DFT results

## bare TiN(100) vs. amorphous SiO2 (4.1 OH nm⁻²), initial uptake of MoOF4 after the inhibitor butanethiol (100 Pa; a layer with a one-molecule gap in each cell wherever it stays), precursor at 10 Pa
transition-state theory on optB88-vdW//r2SCAN+rVV10 (no better than guessing on published processes) results
remark: r2SCAN+rVV10 missed its lab check on sticking probabilities; first steps on ideal surfaces, not a film's selectivity; one patch of a glass that a learned potential made; the limits are for a further step that takes 1 s or no time; the slab has a lower form; this approach missed its lab check on selectivity; uptake on TiN(100) is rough
lower limit of log10 of the uptake rate on TiN(100) over that on SiO2 (400 °C): -3.3
lower limit of log10 of the uptake rate on TiN(100) over that on SiO2 (550 °C): -5.2
upper limit of log10 of the uptake rate on TiN(100) over that on SiO2 (400 °C): 0.8
upper limit of log10 of the uptake rate on TiN(100) over that on SiO2 (550 °C): 1.2

## zinc-blende SiGe (space group F-43m), B on Ge's site next to interstitial H, an ordered alloy, charge 0, C3v symmetry, local vibrational mode: the highest of 6, an asymmetric B-H-Si stretch
r²SCAN results
remark: rough, as the stretch pulls hard on its neighbours
isotope shift of the harmonic wavenumber (D in place of the defect's H): -536.9 cm-1
harmonic H/D wavenumber ratio (D in place of the defect's H): 1.401

## amorphous In-Ga-Zn oxide (In:Ga:Zn = 3:1:2), Zn atom (bonded to 5 O at 1.94 to 2.29 Å), defect-free, quenched sample 2
r2SCAN with semicore states results
remark: such values missed their lab check; a learned potential made the glass
quadrupole coupling C_Q of ⁶⁷Zn: 26.8 MHz

## originally adsorbate-free diamond(100) with rows of non-buckled dimers in 2×1 order, with 11.9 H nm⁻² added by adsorption, 1.01 nm² cell
r2SCAN+rVV10 results
remark: from a provisional projection; r2SCAN+rVV10's magnetism here may be an artefact
mean H-C ICOHP (added H bonded to 1 C): -8.39 eV
mean H-C bond order ICOBI (added H bonded to 1 C): 0.92

## HfO2(-111) (monoclinic, fluorinated surface, 18.3 F/nm²), ligand transfer F* + TiCl4 → Cl* + TiFCl3, which hands Cl to a top Hf atom (originally bonded to 5 F and 3 O; already with 1 Cl in place of as many F), 1.31 nm² cell
r2SCAN+rVV10 results
remark: the ligand ends on another atom; the starting surface has a lower form; the surface is metastable, as it has a lower form
zero-point correction to the reaction energy (from the separated reactants to the separated products): 0.00 eV

## bare Nb(110) with adsorbed AlMe2Cl, coverage 0.81 per nm², intact
r2SCAN+rVV10 results
remark: this method missed its lab check; at best metastable, as a reacted form is lower in r2SCAN+rVV10
adsorption energy (against half a free [AlMe2Cl]2 molecule): -1.53 eV

## the reaction Al(CH3CH(CH2)CH3)2* + CoCl2* → Al(CH3CH(CH2)CH3)2Cl* + CoCl* on Al/Co-terminated CoAl(110)
optB88-vdW//rev-vdW-DF2 results
remark: the same calculation in rev-vdW-DF2 missed its lab check; the program warned about an electronic state; the barrier may be too low, as DFT didn't follow the whole path
activation barrier from the separately adsorbed reactants: 0.36 eV

## Ir(111) slab with a p(2×2) array of O adatoms in threefold fcc positions (¼ monolayer), Si atom (bonded to 3 N and H) of intact adsorbed SiH(NMe2)3, coverage 0.98 per nm²
r2SCAN+rVV10 results
remark: at best metastable, as a reacted form is lower
bond length Si-N: 1.69 Å
bond length Si-H: 1.69 Å
height above the adsorbate-free surface's top heavy atom: 2.2 Å